unfunctionalized GaN(10-10), ordered monolayer of the sulfonic acid C10H5F17O3S (R-SO3H → RSO3* + H*, R = 1H,1H,2H,2H-perfluorodecyl, H* on a surface anion), grafting density 3.04 molecules/nm², 1 per simulation cell; r²SCAN+rVV10 on rev-vdW-DF2 geometries (remark: this kind of calculation missed its lab check; such changes were mostly too negative); work function shift ΔΦ on coating (vacuum-level step, excluding band bending): 0.43 eV
bare Pt(111), ordered monolayer of the phosphonic acid C6H7O3P (R-PO(OH)2 → RPO3* + H2, R = phenyl), 5 molecules per nm², 2 per cell; BEEF-vdW on rev-vdW-DF2 geometries (remark: this kind of calculation missed its lab check; such changes were mostly too negative); Φ_coated − Φ_uncoated: -1.71 eV
clean monoclinic HfO2(001), ordered monolayer of the phosphonic acid C6H6F9O3P (R-PO(OH)2 → RPO3H* + H*, R = 1H,1H,2H,2H-perfluorohexyl, H* on a surface anion), grafting density 1.9 molecules/nm², 1 per simulation cell; BEEF-vdW on rev-vdW-DF2 geometries (remark: this kind of calculation missed its lab check; such changes were mostly too negative; the surface may rebuild to a lower form; protons moved, so the layer isn't quite the equation's product; includes a rearrangement of the surface); work function shift ΔΦ on coating (vacuum-level step, excluding band bending): -0.97 eV
bare Ag(111) substrate, ordered monolayer of the alkyne C10H18 (R-C≡CH → RCC* + ½ H2, R = octyl), grafting density 4.63 molecules/nm², 1 per simulation cell; rev-vdW-DF2 (remark: this kind of calculation missed its lab check; such changes were mostly too negative); Φ_coated − Φ_uncoated: -1.60 eV
unfunctionalized TiN(100), ordered monolayer of the carboxylic acid C7H5F9O2 (R-COOH → RCOO* + ½ H2, R = 1H,1H,2H,2H-perfluorohexyl), grafting density 3.74 molecules/nm², 2 per simulation cell; r²SCAN+rVV10 on rev-vdW-DF2 geometries (remark: this kind of calculation missed its lab check; such changes were mostly too negative); Φ_coated − Φ_uncoated: 2.26 eV
bare Al(111), ordered monolayer of the phosphonic acid C11H25O4P (R-PO(OH)2 → RPO3H* + ½ H2, R = 11-hydroxyundecyl), 4.84 molecules per nm², 1 per cell; r²SCAN+rVV10 on rev-vdW-DF2 geometries (remark: this kind of calculation missed its lab check; such changes were mostly too negative; a thicker slab binds a little more weakly); Φ_coated − Φ_uncoated: -3.09 eV
Ge(100)-(2×1):H with one H per dimer Ge, ordered monolayer of the alkene C13H24 (Ge-H* + R-CH=CH2 → Ge-CH2CH2R*, R = undec-10-enyl), grafting density 3.13 molecules/nm², 1 per simulation cell; optB88-vdW on rev-vdW-DF2 geometries (remark: this kind of calculation missed its lab check; such changes were mostly too negative); work function shift ΔΦ on coating (vacuum-level step, excluding band bending): -0.53 eV
clean monoclinic ZrO2(001), ordered monolayer of the phosphonic acid C18H39O3P (R-PO(OH)2 → RPO3H* + H*, R = octadecyl, H* on a surface anion), grafting density 3.73 molecules/nm², 1 per simulation cell; rev-vdW-DF2 (remark: this kind of calculation missed its lab check; such changes were mostly too negative; the surface may rebuild to a lower form; includes a rearrangement of the surface); work function shift ΔΦ on coating (vacuum-level step, excluding band bending): -1.28 eV
bare Pd(111) substrate, ordered monolayer of the thiol C4H10S (R-SH → RS* + ½ H2, R = butyl), grafting density 5.09 molecules/nm², 1 per simulation cell; optB88-vdW on rev-vdW-DF2 geometries (remark: this kind of calculation missed its lab check; r2SCAN+rVV10's magnetism here may be an artefact; such changes were mostly too negative; noisy by about 0.05 eV); Φ_coated − Φ_uncoated: -1.73 eV
bare Ta(110) substrate, ordered monolayer of the sulfonic acid C18H38O3S (R-SO3H → RSO3* + ½ H2, R = octadecyl), grafting density 5.21 molecules/nm², 2 per simulation cell; BEEF-vdW on rev-vdW-DF2 geometries (remark: this kind of calculation missed its lab check; such changes were mostly too negative); Φ_coated − Φ_uncoated: -3.00 eV
bare wurtzite ZnO(10-10), ordered monolayer of the carboxylic acid C7H5F9O2 (R-COOH → RCOO* + H*, R = 1H,1H,2H,2H-perfluorohexyl, H* on a surface anion), 2.98 molecules per nm², 1 per cell; rev-vdW-DF2 (remark: this kind of calculation missed its lab check; such changes were mostly too negative); work function shift ΔΦ on coating (vacuum-level step, excluding band bending): 0.44 eV
bare Nb(110) substrate, ordered monolayer of the thiol C4H10S (R-SH → RS* + ½ H2, R = butyl), grafting density 4.34 molecules/nm², 1 per simulation cell; BEEF-vdW on rev-vdW-DF2 geometries (remark: this kind of calculation missed its lab check; such changes were mostly too negative); Φ_coated − Φ_uncoated: -2.01 eV
bare Cu(100) substrate, ordered monolayer of the phosphonic acid C6H6F9O3P (R-PO(OH)2 → RPO3H* + ½ H2, R = 1H,1H,2H,2H-perfluorohexyl), grafting density 2.25 molecules/nm², 1 per simulation cell; BEEF-vdW on rev-vdW-DF2 geometries (remark: this kind of calculation missed its lab check; such changes were mostly too negative); Φ_coated − Φ_uncoated: -0.61 eV
bare Rh(111), ordered monolayer of the phosphonic acid C12H27O3P (R-PO(OH)2 → RPO3* + H2, R = dodecyl), 4.6 molecules per nm², 2 per cell; optB88-vdW on rev-vdW-DF2 geometries (remark: this kind of calculation missed its lab check; such changes were mostly too negative; noisy by about 0.05 eV); Φ_coated − Φ_uncoated: -1.07 eV
bare Ir(111) substrate, ordered monolayer of the phosphonic acid C6H7O3P (R-PO(OH)2 → RPO3* + H2, R = phenyl), grafting density 4.49 molecules/nm², 2 per simulation cell; r²SCAN+rVV10 on rev-vdW-DF2 geometries (remark: this kind of calculation missed its lab check; such changes were mostly too negative); Φ_coated − Φ_uncoated: -1.92 eV
uncoated hexagonal La2O3 (0001), ordered monolayer of the phosphonic acid C8H19O3P (R-PO(OH)2 → RPO3H* + H*, R = octyl, H* on a surface anion), grafting density 4.99 molecules/nm², 2 per simulation cell; BEEF-vdW on rev-vdW-DF2 geometries (remark: this kind of calculation missed its lab check; such changes were mostly too negative; protons moved, so the layer isn't quite the equation's product; includes a rearrangement of the surface); work function shift ΔΦ on coating (vacuum-level step, excluding band bending): -0.01 eV